Simulation summary

lanthanum aluminum sulfide La₃AlS₆ [Cmc2₁, no. 36] / r2SCAN+rVV10 / c-axis hole mass mh,c 0.51 m₀ / m*h,b 4.5 m₀ / effective mass of holes in the a direction 5.5 m₀
TiW intermetallic [Amm2, no. 38] / r²SCAN / dNN(Ti–W) 2.69 Å / first-neighbor distance r(Ti–Ti) 2.75 Å
palladium gallium telluride Pd₇GaTe₂ [I4/mmm, no. 139] / r²SCAN / formation enthalpy -0.4 eV/atom
C₄H₃Br₃N₂ [P1̄, no. 2] / HSE06 / calculated electronic band gap 4.4 eV
Tb₂O₂Te [I4/mmm, no. 139] / r²SCAN / elastic stiffness constant C11 199 GPa / elastic stiffness constant C12 46.7 GPa / elastic stiffness constant C13 42.9 GPa / elastic stiffness constant C33 136 GPa / elastic stiffness constant C44 23.5 GPa / elastic stiffness constant C66 65.2 GPa
PtS₂O₆F₂ [P3̄, no. 147] / r2SCAN+rVV10 / shear modulus 12.7 GPa / elastic modulus (E) 32.4 GPa / Poisson ratio (ν) 0.28 / density ρ 4.34 g/cm^3 / bulk modulus 23.7 GPa / universal elastic anisotropy index 1.4
BiMgS₂Br [C2/m, no. 12] / r²SCAN / m*_DOS (electrons) 0.81 m₀ / Nc at 300 K 1.8e+19 per cm³ / energy separation between the two lowest conduction bands 0.45 eV / hole effective mass 1.7 m₀ / density-of-states mass md* for holes 2.4 m₀ / Nv at 300 K 9.6e+19 per cm³
Ba2PtH6 [Cmce] / r²SCAN / pressure coefficient of the band gap dE_g/dP -46.1 meV/GPa / calculated ∂Eg/∂(ln V) 1.80 eV / calculated rate of change of the minimum vertical gap with the natural logarithm of volume 1.60 eV / bulk modulus 39.0 GPa